Calculated properties

Compound & Case & Functional & Remark & Result \\
\hline
the reaction Ru(cymene)(chd)* + O* → Ru(cymene)* + cyclo[CH(O)CH2CH2CHCHCH]* on Ru(10-15) & chd: 1,3-cyclohexadiene, cymene: p-cymene & harmonic transition-state theory on optB88-vdW//rev-vdW-DF2 & the same calculation in rev-vdW-DF2 missed its lab check on barriers; the barrier may be far too high, as the path may not begin at the reactant's lowest pose & log10 of the forward rate constant in s⁻¹ (200 °C, per site at unit coverages) -15.6; log10 of the forward rate constant in s⁻¹ (300 °C, per site at unit coverages) -10.5; log10 of the forward rate constant in s⁻¹ (400 °C, per site at unit coverages) -6.9; log10 of the backward rate constant in s⁻¹ (300 °C, per site at unit coverages) -4.8 \\
the reaction RhCl(PF3)2* + AlH2* → Rh(PF3)2* + AlH2Cl* on Al/Rh-terminated RhAl(110) & - & harmonic transition-state theory on RPBE//rev-vdW-DF2 & the barrier may be far too high, as the path may not begin at the reactant's lowest pose; no saddle was found on the path & log10 of the forward rate constant in s⁻¹ (200 °C, per site at unit coverages) 4.8; log10 of the forward rate constant in s⁻¹ (300 °C, per site at unit coverages) 6.3; log10 of the forward rate constant in s⁻¹ (400 °C, per site at unit coverages) 7.4; log10 of the backward rate constant in s⁻¹ (300 °C, per site at unit coverages) -8.7 \\
bond-breaking step that turns adsorbed CH$_{3}$C(CH$_{2}$)OH into adsorbed CH$_{3}$C(CH)OH plus hydrogen adatom on Ni/Si-terminated NiSi(111) & - & harmonic transition-state theory on optB88-vdW//rev-vdW-DF2 & the same calculation in rev-vdW-DF2 missed its lab check on barriers & log10 of the forward rate constant in s⁻¹ (200 °C) 0.7; log10 of the forward rate constant in s⁻¹ (300 °C) 3.2; log10 of the forward rate constant in s⁻¹ (400 °C) 5.0; log10 of the backward rate constant in s⁻¹ (300 °C, per site at unit coverages) 2.1; log10 of the reaction probability per collision from the gas (300 °C) -0.6 \\
the reaction IrCl3* + Si* → IrCl2* + SiCl* on Si-terminated IrSi(011) (axes b < a < c) & - & harmonic transition-state theory on RPBE//rev-vdW-DF2 & a bond is so stretched that an adsorbate may be little more than its pieces; the surface itself rearranges; a lower path, on which other bonds change too, may exist; the path may not begin at the reactant's pose & log10 of the forward rate constant in s⁻¹ (200 °C, per site at unit coverages) 11.7; log10 of the forward rate constant in s⁻¹ (300 °C, per site at unit coverages) 11.9; log10 of the forward rate constant in s⁻¹ (400 °C, per site at unit coverages) 12.1 \\